Within r2SCAN+rVV10, the reaction Nb-O + H2 → Nb-H + H-O of one molecule with one Nb-O bond in amorphous-phase Nb₂O₅ (pre-reactive complex, one site selected for low E_TS: d(Nb–O) = 3.99 Å, CN(attacked Nb) = 6 O, CN(leaving O) = 2 Nb, angles to the bond 55° and 167°) (remark: a learned potential made the glass; other bonds change too) is found to have a separation between the Nb under attack and the departing O of 3.96 Å, a distance of the molecule's attacking hydrogen atom from the attacked niobium atom of 2.21 Å, an interatomic distance between the reacting molecule's attacking H and the migrating H of 0.76 Å and a separation between the departing oxygen and the hydrogen being transferred of 2.78 Å.